r²SCAN molecular dynamics predicts that the recoil ejection of SiF from the surface of bare buckled-dimer Si(100)-p(2×2) + F (3.4 nm⁻²) (kick along the outward normal to the group SiF as a whole, which has 3 Si-Si bonds to the surface and whose Si lies 1.52 Å below the highest atom, 1.18 nm² cell at 0 K, one trajectory after a recoil of 8.549 eV) has a force on SiF at 8.97 fs (positive back toward the surface) of 3.54 eV/Å, a force on SiF at 18.73 fs (positive back toward the surface) of 4.67 eV/Å, a force on SiF at 30.37 fs (positive back toward the surface) of 3.13 eV/Å, a force on SiF at 45.29 fs (positive back toward the surface) of 1.19 eV/Å, a force on SiF at 64.11 fs (positive back toward the surface) of 1.23 eV/Å and a force on SiF at 82.23 fs (positive back toward the surface) of 1.05 eV/Å.
r²SCAN molecular dynamics predicts that the recoil ejection of SiF from the surface of reorganized amorphous Si$_3$N$_4$ network with fluorine and NH present (kick along the outward normal to the group SiF as a whole, which has 3 Si-N bonds to the surface and whose Si lies 1.49 Å below the highest atom, 1.16 nm² cell at 0 K, one trajectory after a recoil of 16.52 eV) (remark: a learned potential made the glass) has a force on SiF at 81.41 fs (positive back toward the surface) of 1.07 eV/Å and a force on SiF at 103.91 fs (positive back toward the surface) of 0.42 eV/Å.